[r2SCAN + T-matrix and Boltzmann transport] alpha-Al2O3 (R-3c), C on O's site, charge -1, 1 unpaired electron, no free-carrier scattering, 1e20 defects/cm³, averaged over directions (remark: this method missed its lab check on dopants that give free carriers; leaves out scattering by the defect's spin or reorientation): lattice thermal conductivity at 300 K (with only the defect's mass change) = 39.4 W/(m K)
[B2GP-PLYP-D3(BJ)//ωB97X-D3(BJ)] gas-phase electron-impact dissociative ionization e + SiF(NH2)2 → SiF(NH2)⁺ + NH2 + 2e (remark: not checked against measurements): thermochemical threshold energy at 0 K = 11.72 eV
[PBEsol ΔSCF on r2SCAN+rVV10 geometries] pristine tungsten (110) substrate, O atom (in C5MoO5; bonded to C, and to W of the surface; one of 2 alike) of reacted Mo(CO)6 (split into C5MoO5 (on W) and CO (on W)), surface coverage 0.88 nm⁻² (remark: not checked against measurements; other products may be lower): core-level O 1s binding-energy shift (relative to O bonded to C in gaseous hexacarbonylmolybdenum, after adding the adsorbate-free surface's work function) = -4.07 eV
[hybrid DFT (HSE06)] ZnInGaO4 (R3m), Rh atom occupying an In lattice site (RhIn) (remark: less sure for a partly filled d or f shell; a charge may not be stable; the host's gap may be too narrow): transition level above valence band (+2/+1) = 0.13 eV, transition level below conduction band (+2/+1) = 2.90 eV
[PBEsol on r2SCAN+rVV10 geometries] free-standing rutile (P42/mnm) TiO2(110) slab with 4 cation layers, double-sided adsorption, 2 HF per side per (2×1) cell of 38 Å² (remark: not checked against measurements): surface energy (mean of both faces, relative to the crystal and free HF at 0 K) = -0.46 J/m2, energy change from the bare film (per HF taken up, negative if favorable) = -1.173 eV
[RPBE//rev-vdW-DF2] Si2Cl6 adsorbed on Si/Ti-terminated Ti5Si3(0001) (remark: the same calculation in rev-vdW-DF2 missed its lab check; the program warned about an electronic state; some starts fell apart, so it may be short-lived): adsorption energy (negative if bound) = 0.40 eV, formation energy (against HCl(g), SiH4(g) and H2(g)) = -3.62 eV
[RPBE//rev-vdW-DF2] an adlayer of NH on Si-terminated NiSi2(111), 1.15 nm² cell (remark: not checked against measurements; the surface itself rearranges; lies above a mixture of thinner and denser layers in rev-vdW-DF2): mean formation energy per adsorbate (5.2 per nm², against NH3(g) and H2(g)) = 0.54 eV, mean formation energy per adsorbate (7.8 per nm², against NH3(g) and H2(g)) = 0.52 eV
[rev-vdW-DF2] (3 OH + H2O)/GaN(0001) with one adsorbate atop every surface Ga, band of the O-H stretch of hydrogen-bonded OH2 bonded to Ga (the 2nd highest in wavenumber of 5 such; one mode per cell), cell area 1.0 nm² (remark: not checked against measurements; the slab has an unscreened polarization field): infrared intensity (per cell, field normal to the surface) = 3.2 km/mol
[DFT-LDA] Ca4Sn3O10 member of the Ruddlesden-Popper homologous series, stress-free, space group P21/c, the ideal Ruddlesden-Popper cell's axes a ≤ b, single domain at 0 K and fixed strain (remark: the Ruddlesden-Popper cell can't hold tilts that may lower it): lowest principal static permittivity = 13.4, middle principal static permittivity = 14.0, highest principal static permittivity = 16.0
[PBEsol on r2SCAN geometries] Zr (P63/mmc), substitutional Si (SiZr) (remark: not checked against measurements): solution energy (against bulk Si) = -1.23 eV
[r2SCAN on HSE06 geometries] wurtzite ZnO, N atom occupying an O lattice site next to a F atom occupying an O lattice site (NO–FO), charge +1, spin 1/2, about Cs symmetry, nucleus: O with 4 Zn at 1.97 to 1.99 Å, 3.16 Å from the atom with the most spin, mean of 2 alike (remark: in a test radical the isotropic part was over 25% off the all-electron value): isotropic ¹⁷O hyperfine coupling a = -13.4 MHz, axial ¹⁷O hyperfine coupling b (A∥ = a + 2b) = -9.36 MHz
[r2SCAN+rVV10] fluorinated (-111) surface of monoclinic ZrO2 with 18.0 F atoms per nm², reaction Zr* + 4 F* + 3 HBr(g) → Zr vacancy + ZrFBr3(g) + 3 HF(g) at a top Zr atom (originally bonded to already come out onto the surface, 6.4 Å from its site, and has 6 F), rebuilt surface, 1.33 nm² simulation cell (remark: this method missed its lab check on which materials etch; the surface has many rebuilt forms, and lower ones may exist; the surface is metastable, as it has a lower form): overall reaction energy per atom removed = 3.06 eV
[RPBE//rev-vdW-DF2] AlH2F adsorbed on the Al-terminated Al3Ta(110) surface (remark: the same calculation in rev-vdW-DF2 missed its lab check on binding energies): harmonic free energy of adsorption at 10 Pa (200 °C) = -0.28 eV, harmonic free energy of adsorption at 10 Pa (300 °C) = -0.02 eV, harmonic free energy of adsorption at 10 Pa (400 °C) = 0.24 eV
[harmonic transition-state theory on RPBE//rev-vdW-DF2] the reaction Si2H6* → 2 SiH3* on Rh(111) precovered with 4.0 Cl per nm², 1.01 nm² cell (remark: the path may rise further; any barrier to entering the layer is left out; only an estimate, as no saddle converged; further bonds break past the saddle): log10 of the reaction probability per collision from the gas (300 °C, if the layer doesn't block it) = -7.1
[RPBE//rev-vdW-DF2] the reaction PH2* → PH* + H* on Si-terminated CoSi2(111) (remark: not checked against measurements): reaction energy (each species adsorbed separately) = -0.20 eV
[optB88-vdW//rev-vdW-DF2] elementary step Sc(C2H4)Br2* → ScBr2* + C2H4* on Al3Sc(111) with mixed Al/Sc termination (remark: the same calculation in rev-vdW-DF2 missed its lab check): activation barrier from the adsorbed reactant = 0.46 eV